With MS-PBEl, we obtain for the Y5Ag(110) surface in P4/mmm (7.5 Å thin film) a density of states within about 0.2 eV of the Fermi level of 1.768 states/eV per atom. Calculations on CsAlBiH in P3m1 with DFT (PBEsol) yield an elastic constant C44 of 13.92 GPa, a Poisson's ratio (Hill average) of 0.251, a longitudinal speed of sound in a polycrystal of 2.874 km/s, a transverse speed of sound in a polycrystal of 1.657 km/s and an elastic Debye temperature of 177.6 K. With rVV10, we obtain for a nanosheet of Mn3PtS8 in R-3m (1 monolayer) a cleavage energy of 0.40 J/m2. With hybrid DFT (HSE06), we obtain for Sc substituting for Y in YPtP in P-6m2 (1 in 12) a density of states within about 0.4 eV of the Fermi level of 0.290 states/eV per atom. With DFT (PBEsol), we obtain for the Sc4RuPd3(110) surface in P4/mmm (4.5 Å thin film) a theoretical band gap of 0.00 eV. Calculations on the TlAlPo2(101) surface in I4/mcm (10.7 Å thin film) with DFT (PBEsol) yield an ionization energy of 4.60 eV. Calculations on a (100) film of Pt2Pd3Zn2 (about 13 Å thick (on the ordered crystal's own axes), with Ni for the outermost Pd) with DFT (PBEsol) yield a spin polarisation near the Fermi level of -30.61 % and a largest spin moment on one atom of 0.630 μB. Calculations on Al substituting for In in Sc3InGaN5 in Imm2 (1 in 5) with hybrid DFT (HSE06) yield a theoretical widest gap near the Fermi level of 2.143 eV and a theoretical gap between filled and empty levels of 2.143 eV. With hybrid DFT (HSE06), we obtain for a substitutional Si impurity at the P site (Si_P) (next to 1 B) in Ga2B3P5 in Imm2 (1/15 substitution) (remark: doubtful: it includes the strain energy of another functional's geometry) a substitution energy of 1.61 eV. With hybrid DFT (HSE06), we obtain for FrTl2In in P21/m a density of states within about 0.4 eV of the Fermi level of 0.423 states/eV per atom. Calculations on a neutral Sr-site vacancy (V_Sr) (6-fold site) in Sr4NiO6 in R-3c (44-atom cell, chemical potentials of the pure elements) with DFT (r2SCAN) yield a formation energy of 7.73 eV. Calculations on a substitutional Si impurity at the Al site (Si_Al) (next to 1 C and 3 N) in Al6C3N2 in R-3m (1/24 substitution) with r2SCAN+D3(BJ) (remark: doubtful) yield a net spin moment of the cell of 0.125 μB and a largest spin moment on one atom of 0.004 μB.